First-principles data

compound  case  functional  remark  ΔV_vac relative to the unmodified surface, referenced to the bulk-like potential in the slab interior [eV]
TiO₂-ended tetragonal SrTiO₃(001) after HF adsorption at 7.4 per nm² on the bare surface  lateral cell area of 1.21 nm²  r²SCAN+rVV10  a rebuilt layer, which a real surface needn't reach  0.03